When a Zn atom (bonded to 4 O; 3.70 Å from the defect) at interstitial H (charge -1; as H on metal; nearest metals Zn at 1.6 Å, Zn at 2.0 Å, Zn at 3.2 Å, Ga at 3.2 Å and Zn at 3.5 Å) in amorphous Ga-Zn oxide (Ga:Zn = 1:1) is calculated with r²SCAN (remark: not checked against measurements; a learned potential made the glass; usually not the lowest form at this charge; without the cell's charged background, about 0.2 eV higher per unit of positive charge; with the core hole its sign may differ), the initial-state Zn 1s core-level binding energy shift relative to the Zn average in the defect-free film is -0.29 eV and the initial-state Zn 1s core-level shift (CLS) from the same atom's binding energy in the pristine structure is 0.01 eV.
When a Zn atom (bonded to 4 O; 2.79 Å from the defect) at an O vacancy holding one H (charge -1; as H on metal; the missing O was bonded to 3 In and 1 Ga; nearest metals Ga at 1.6 Å, In at 1.8 Å, In at 2.3 Å, In at 2.7 Å and In at 3.4 Å) in amorphous InGaZnO_x (In/Ga/Zn molar ratio 3/1/1) is calculated with r²SCAN (remark: not checked against measurements; a learned potential made the glass; metals trap two of the electrons, and in HSE06 such forms are almost never as stable as charge +1; without the cell's charged background, about 0.2 eV higher per unit of positive charge; with the core hole its sign may differ), the initial-state Zn 1s core-level binding energy shift relative to the Zn average in the defect-free film is 0.33 eV and the initial-state Zn 1s core-level shift (CLS) from the same atom's binding energy in the pristine structure is 0.20 eV.
We ran r²SCAN on a Zn atom (bonded to 3 O; 3.78 Å from the defect) at an O vacancy (charge 0; the missing O was bonded to 1 In and 2 Zn; nearest metals Zn at 1.7 Å, In at 1.8 Å, Zn at 2.3 Å, Zn at 3.4 Å and Zn at 3.5 Å) in amorphous InZnO_x (In/Zn = 1/1) (remark: not checked against measurements; a learned potential made the glass; the structure isn't a minimum in HSE06; with the core hole its sign may differ) and found that its initial-state Zn 1s core-level binding energy shift relative to the Zn average in the defect-free film is 0.54 eV and its initial-state Zn 1s core-level shift (CLS) from the same atom's binding energy in the pristine structure is -0.06 eV.